First-principles data

* Ge₂LaMn₃ (P6₃/mmc): r²SCAN (remark: doubtful) second-order elastic constant C44 29.64 GPa, ν (Hill average) 0.311, isotropic aggregate VP 3.978 km/s, polycrystalline shear wave velocity 2.083 km/s, Debye temperature derived from elastic moduli 259.8 K
* CaCoGe₂Ni (I-4m2): PET-OMat-S (machine-learned potential) second-order elastic constant C44 54.22 GPa, ν (Hill average) 0.308, isotropic aggregate VP 4.747 km/s, polycrystalline shear wave velocity 2.501 km/s, Debye temperature derived from elastic moduli 326.7 K
* SrFeRhP2 (I-4m2): MACE-MPA-0 (machine-learned potential) second-order elastic constant C44 21.10 GPa, ν (Hill average) 0.315, isotropic aggregate VP 4.744 km/s, polycrystalline shear wave velocity 2.464 km/s, Debye temperature derived from elastic moduli 314.8 K
* Sc2TeSe (P63/mmc): PET-OMat-S (machine-learned potential) second-order elastic constant C44 58.14 GPa, ν (Hill average) 0.266, isotropic aggregate VP 4.785 km/s, polycrystalline shear wave velocity 2.703 km/s, Debye temperature derived from elastic moduli 315.8 K